Simulation summary

1. gaseous Ir(C5Me5)(CO)2, name: dicarbonyl(pentamethylcyclopentadienyl)iridium: ωB97M-V//ωB97X-D3(BJ) (remark: not checked against measurements; the ion is at best metastable; a dipole-bound anion wouldn't show in this basis) adiabatic EA -0.09 eV
2. amorphous InGaZnO_x (In/Ga/Zn molar ratio 1/1/2), Zn atom (bonded to 4 O at 1.96 to 2.00 Å), defect-free, melt-quenched sample 3: r2SCAN (remark: such values missed their lab check; a learned potential made the glass) QCC C_Q for Zn-67 -15.8 MHz, asymmetry parameter of the nuclear quadrupole interaction 0.56
3. fluorine-terminated silicon (100) in the 2×1 reconstruction (one F at each end of every dimer), one impact of a neutral 15 eV Ar atom, incident along the normal, on a line that passes 1.31 Å from Si 2.5 Å below the top and 0.63 Å from Si 3.9 Å below the top, slab at 0 K, depths below the host's highest atom, negative above it: r2SCAN molecular dynamics (remark: one trajectory, not a mean) total kinetic energy of the slab atoms after 265.6 fs 4.06 eV, total kinetic energy of the slab atoms after 307.6 fs 5.26 eV
4. reaction Rh(cod)(Cp)* + O* → Rh(Cp)* + cyclo[CH(O)CH2CH2CHCHCH2CH2CH]* on Rh(111), cod: 1,5-cyclooctadiene: r2SCAN+rVV10//rev-vdW-DF2 (remark: the same calculation in rev-vdW-DF2 missed its lab check; the path may rise further; only an estimate, as no saddle converged; the slab's lower magnetic state isn't used) activation energy relative to the separately adsorbed reactants 1.15 eV
5. Fe [Im-3m], in shear on (001) along [100], other stresses relaxed: RPBE (remark: the same calculation in PBEsol missed its lab check; functionals differ widely for this metal) theoretical strength in shear τ_th (first local maximum of the Cauchy stress) 12.7 GPa
6. gaseous HfCp(NH2)2, name: diamido(cyclopentadienyl)hafnium: ωB97X-D3(BJ) center-to-ligand d_min(Hf–C) 2.456 Å, largest Hf–C separation between centre and ligand 2.559 Å, distance from the hafnium centre to a ligand nitrogen atom 2.048 Å, min ∠(Cp–Hf–N) 113 degrees, greatest angle between the Hf–Cp and Hf–N vectors 137 degrees, nitrogen–hafnium–nitrogen angle 110 degrees
7. reaction of the HF2⁻ anion with Si(OH)3–OSiH3 (model compound for SiO2) that cleaves the Si–O linkage in water, 1 M etchant, 4 more waters treated explicitly, associative channel: B3LYP-D4/C-PCM (remark: this method missed its lab check) rise in G at 25 °C evaluated between the same two points as the ωB97M-V barrier 54.9 kJ/mol
8. the gas-phase reaction In(SiH3)Cl2 → InCl2 + SiH3: CCSD(T)//PBE0-D3(BJ) (remark: not checked against measurements) bond dissociation enthalpy, ΔH_298 256.7 kJ/mol
9. perovskite CaTiO3 with 1 Ga and 1 Nb both substituting for Ti per 8 formula units, most stable of the configurations tested, unstressed, P1 space group: r2SCAN+rVV10 (remark: not checked against measurements) mean distance between calcium and its coordinating neighbours 2.461 Å, d_min of Ca bonds 2.298 Å, effective coordination number (ECoN) of Ca 7.6, greatest distance of any Ca atom from its ideal site 0.30 Å, mean distance between titanium and its coordinating neighbours 1.954 Å, d_min of Ti bonds 1.889 Å
10. normal spinel MgAl2O4, Mo in an interstitial position: DD-RSH-CAM (remark: this charge state isn't settled) nearest-neighbour Mo–O distance, charge state +6 1.78 Å, nearest-neighbour Mo–O distance, charge state +5 1.79 Å, nearest-neighbour Mo–O distance, charge state +4 1.97 Å, nearest-neighbour Mo–O distance, charge state +3 2.03 Å, nearest-neighbour Mo–O distance, charge state +2 2.10 Å, nearest-neighbour Mo–O distance, charge state +1 2.15 Å
11. Ir(111), with a quarter layer of O in fcc hollows (2×2), O atom (in CO; bonded to C) of reacted COS (split into CO (on Ir) and S (on Ir)), coverage 0.98 per nm²: r2SCAN on r2SCAN+rVV10 geometries (remark: other products may be lower) Q_Bader of O (ground state) -1.11 e, Q_Bader of O (final state, incl. core-hole charge) -0.69 e, Bader electrons gained by the adsorbate upon core-hole creation (overestimates the charge transfer) 0.90
12. CH3C(CH)OH(ads) → CH3C(CH)O(ads) + H(ads) on the Ru(10-15) surface: rev-vdW-DF2 O-H bond length in the transition state (breaking bond) 1.36 Å, abs(ν_imag) at the TS, rigid slab 1240 cm-1, q_ads(TS), net Bader charge -0.56 e, E_ZPE(TS) − E_ZPE(IS) -0.20 eV
13. gas-phase dissociative electron attachment e⁻ + Si(NHtBu)2 → Si(NHtBu)⁻ + NHtBu: r2SCAN-D4//ωB97X-D3(BJ) (remark: not checked against measurements; a ground state's spin is unsure) minimum energy thermochemically required for the reaction at 0 K 3.48 eV
14. reactant complex of the gas-phase reaction Hf(CH3O)3Cp + SiF(OH)(OSiH3)2 → Hf(OSiF(OSiH3)2)(CH3O)3 + CpH, singlet; second reactant: a molecular model of a silanol beside a fluoride; surface modeled: silica: ωB97X-D3(BJ) hydrogen–carbon distance for the bond that the reaction forms 3.28 Å, H–C Mayer BO (bond made in the reaction) 0.00
15. the reaction CH3C* → CH2C* + H* on W(110): r2SCAN+rVV10//rev-vdW-DF2 (remark: not checked against measurements) ΔE of reaction with adsorbates at infinite separation -0.20 eV
16. gaseous P(OEt)2, name: diethoxophosphorus: ωB97X-D3(BJ) ZPVE 3.882 eV
17. rutile TiO2, (110) film strained 25% of the way to the lattice of SnO2, space group Imma, the ideal rutile cell's axes a ≤ b, single domain at 0 K and fixed strain: r2SCAN+rVV10 with PBEsol's Born charges and ε∞ (remark: this method missed its lab check; functionals disagree on whether it's polar; its symmetry isn't settled; undoped rutile TiO2 comes out much too soft) cross-plane relative permittivity ε_r from the D–E chord between ±1 MV/cm 163, P_ind normal to the film (E = 1 MV/cm) 14.35 μC cm⁻², out-of-plane energy storage density at 1 MV/cm 6.45 J/cm³
18. gas-phase reaction Co(EtCp)2 + NH3 → Co(EtCp)(NH2) + EtCpH: PBE0-D3(BJ) (remark: not checked against measurements; a ground state's spin is unsure) enthalpy of reaction at 298 K 121.1 kJ/mol, reaction entropy change at 298 K, 1 bar 74 J/(mol K)
19. [Ce(H2O)9]4+ (solvent: water), tricapped trigonal prismatic, singlet: ωB97M-V/SMD//B3LYP-D4 with no outer waters Ce IAO atomic charge 1.57 e, average H2O ligand charge (IAO) 0.27 e, maximum hydrogen IAO charge 0.445 e
20. 6-atom Ir nucleus on a substrate-free MoS2 monolayer with one S vacancy for every 16 top S sites, not reacted with the substrate: HSE06+D3(BJ)//r2SCAN+rVV10 (remark: the same calculation in r2SCAN+rVV10 missed its lab check; the flat form isn't level) energy of the heaped or upright form less the flat-lying form -1.11 eV
21. shorted Hf0.5Zr0.5O2-based FeCAP (Pca21 phase, (001) orientation) with Ta(001) electrodes, thickness 8 cation planes, chemically ordered alloy, bcc-Ta strained in plane to the ferroelectric, atomically sharp interfaces, monodomain, polarization with respect to the cubic fluorite phase: PBEsol on r2SCAN+rVV10 geometries (remark: the same calculation in r2SCAN+rVV10 missed its lab check; includes any change in the interface's bonding) electron barrier with polarization pointing away from the electrode minus that with it pointing toward the electrode 0.31 eV
22. β-Si3N4(0001) with surface densities of 6.0 nm⁻² for NH2 and 6.0 nm⁻² for NH, band of the bend of NH bonded to two Si (the lower in wavenumber of 2 such; one mode per cell) at the reacting site after the step N-H* + MoF6 → N-MoF5* + HF, 1.5 nm² surface cell: PBEsol (remark: not checked against measurements; the product may have lower forms; rough, from few k-points) in-plane infrared intensity I_x + I_y per cell 30 km/mol
23. hydroxylated monoclinic HfO2(001) surface (7.6 bridging OH/nm²), surface Hf atom (bonded to 6 O; 1.2 Å below the surface's top heavy atom; one of 4 alike): HSE06 ΔSCF on r2SCAN+rVV10 geometries (remark: its lab check passed, but had no case like this; less sure for a transition metal in a compound) Hf 4f7/2 core-level shift with respect to the substrate line -0.01 eV
24. MoSi2-type Ti2Pd [I4/mmm]: PBEsol + Boltzmann transport with electron-phonon scattering (remark: the same calculation in r2SCAN missed its lab check on Hall coefficients for a constant mean free path) normal Hall coefficient at 295 K (low field along a, negative for n-type conduction) 1.07 ×10⁻¹⁰ m³/C, ordinary part of the weak-field Hall coefficient at 295 K for H//c (R_H < 0 if electron-like) -1.22 ×10⁻¹⁰ m³/C, direction-averaged ordinary low-field Hall coefficient R_H at 295 K (negative for electrons) 0.307 ×10⁻¹⁰ m³/C, phonon-limited μ_H at 295 K (from directional averages) 2.1 cm²/Vs
25. gaseous CI⁻, triplet, anion of: iodomethylidyne radical: B2GP-PLYP-D3(BJ)//ωB97X-D3(BJ) (remark: the singlet is spin-contaminated, so the true gap is probably about twice this) singlet–triplet electronic energy gap (E_S − E_T) 0.41 eV
26. non-crystalline Ta2O5 with 4.7 surface OH groups per square nanometer, HfCl4 adsorbed on a full inhibitor layer of aniline (bound by aniline + OH* → C6H6N* + H2O; 3.9 per nm²), surface cell area 1.27 nm²: transition-state theory on optB88-vdW//r2SCAN+rVV10 (remark: not checked against measurements; one patch of a glass that a learned potential made; the slab has a lower form; with estimated vibrations) E_a(molecular desorption, 250 °C) in the Arrhenius rate law 0.70 eV, log10 of the molecular desorption rate constant in s⁻¹ at 150 °C 9.1, log10 of the molecular desorption rate constant in s⁻¹ at 250 °C 10.7, log10 of the molecular desorption rate constant in s⁻¹ at 350 °C 11.8
27. α-quartz SiO2 [P3221], As on Si's site next to interstitial F, charge +1, spin 1/2, about C1 symmetry, nucleus: Si with 4 O at 1.60 to 1.65 Å, 2.57 Å from the atom with the most spin: PBEsol on HSE06 geometries Voronoi spin population of the atom -0.004 electrons
28. SrHg3 [P6_3/mmc], r2SCAN-relaxed structure: PBEsol average Fermi velocity 7.79 ×10⁵ m/s
29. isolated system of one neutral palladium atom and one neutral tungsten atom, lowest-energy electronic solution found, classical scattering integral over the repulsive part of the pair potential, Pd impact on W at rest, energy as E_lab: scalar-relativistic r2SCAN (remark: not checked against measurements) elastic stopping cross section at 158 eV 359 eV Å², elastic stopping cross section at 474 eV 725 eV Å², elastic stopping cross section at 1579 eV 1440 eV Å², elastic stopping cross section at 4737 eV 2460 eV Å²
30. amorphous InGaZnO_x (In/Ga/Zn molar ratio 10/1/1), In atom (bonded to 5 O and 1 H; to 6 O without the defect; 2.12 Å from the defect) at an O vacancy holding one H (charge -1; as H on metal; the missing O was bonded to 4 In; nearest metals In at 1.7 Å, In at 1.9 Å, In at 2.2 Å, In at 3.1 Å and In at 3.7 Å): r2SCAN (remark: not checked against measurements; a learned potential made the glass; it may ionize in a larger cell; metals trap two of the electrons, and in HSE06 such forms are almost never as stable as charge +1; without the cell's charged background, about 0.2 eV higher per unit of positive charge; with the core hole its sign may differ) initial-state In 1s binding energy relative to the average for indium in the defect-free film 0.27 eV, In 1s binding energy shift in the initial-state approximation, relative to the same atom without the defect 0.41 eV
31. 4H-SiC [P63mc], Zn on Si's site, 4H polytype, charge 0, spin 1, on the hexagonal site of Si, about Cs symmetry, nucleus: C with 4 Si at 1.89 to 1.90 Å, 2.95 Å from the atom with the most spin: r2SCAN on HSE06 geometries Voronoi spin population of the atom 0.051 electrons
32. 6R-CaSi2 [R-3m], single-crystalline, (10-11) top surface, in-plane current with I ⟂ [-12-10], specularity parameter p = 0 at all surfaces: r2SCAN + a Boltzmann size-effect model (remark: not checked against measurements; its bulk resistivity comes from a calculation that missed its lab check) line resistivity at 295 K (5 nm CD, aspect ratio 1) 97.8 micro-ohm cm, line resistivity at 295 K (10 nm CD, aspect ratio 1) 63.6 micro-ohm cm, line resistivity at 295 K (20 nm CD, aspect ratio 1) 45.6 micro-ohm cm